Computed values

Compound; Space group; Case; Method; Result
PdNbO4; P21/c; no spin; r²SCAN; "mass per unit volume 6.32 g/cc; atomisation energy per atom 5.51 eV atom⁻¹; DOS(EF) 0.176 per eV per atom"
BiCu4O3; P2/c, no. 13; spin-restricted; r²SCAN+rVV10; "mass per unit volume 8.10 g/cc; atomisation energy per atom 4.09 eV atom⁻¹"